r2SCAN run on Ir4Sc11Sn9 [Cmmm] finished: Bader volume averaged over Sc sites = 12.0 Å^3, Bader volume averaged over Ir sites = 26.2 Å^3, Bader volume averaged over Sn sites = 29.1 Å^3